DFT results

GGA-PBEsol predicts that a (110)-oriented surface of CuHfIrSc (F4̄3m, cubic) (11.4-Å-thick slab) has a density of states within about 0.2 eV of the Fermi level of 0.721 states/eV per atom.

vdW-DF-C09 gives a (100)-oriented surface of Al₂SiZr (I4/mmm, tetragonal) (9.6-Å-thick slab) a density of states within about 0.2 eV of the Fermi level of 0.399 states/eV per atom.

GGA-PBEsol gives a (100)-oriented surface of Ag₄Al₂La (I4/mmm, tetragonal) (10.4-Å-thick slab) (remark: doubtful) a density of states within about 0.2 eV of the Fermi level of 0.526 states/eV per atom.

GGA-PBEsol gives the (100) surface of CrAs2 (C2/m) (11.5 Å film) (remark: doubtful) a density of states within about 0.2 eV of the Fermi level of 0.529 states/eV per atom, a spin polarisation near the Fermi level of 6.53 % and a largest spin moment on one atom of 1.484 μB.